Computed values

the study of adsorption in HSE06+D4 (starting from r2SCAN's structures) predicts that MAX-phase V₂GaC(101̄0) surface has a ΔE_ads of Cl (HSE06-D4) of -1.77 eV.
r2SCAN gives orthorhombic ordered Zr₀.₅Ti₀.₅(111) surface [Pmma] an E_ads(F) from r2SCAN of -2.842 eV.
r2SCAN gives monoclinic LaAuZnP₂(101̄) surface [Cm] a surface energy per unit area of 0.56 J m-2.
r2SCAN+U gives triclinic Sc₂VO₅ [P1] a formation energy per atom of -3.40 eV/atom.